Computed values

Pb_1 on Cu(110) by transition-state theory on RPBE with r²SCAN+rVV10's prefactor (remark: the same calculation in r2SCAN+rVV10 missed its lab check on barriers) => rate per path of hopping in the second easiest direction (25 °C) 0.0013 s⁻¹, rate per path of hopping in the second easiest direction (100 °C) 1.4 s⁻¹, rate per path of hopping in the second easiest direction (250 °C) 3900 s⁻¹, rate per path of hopping in the second easiest direction (400 °C) 320000 s⁻¹
Au_1 on W(211) by transition-state theory on PBEsol (remark: the same calculation in r2SCAN+rVV10 missed its lab check on barriers) => rate per path of hopping in the second easiest direction (25 °C) 280 s⁻¹, rate per path of hopping in the second easiest direction (100 °C) 22000 s⁻¹, rate per path of hopping in the second easiest direction (250 °C) 3.2e+06 s⁻¹, rate per path of hopping in the second easiest direction (400 °C) 5e+07 s⁻¹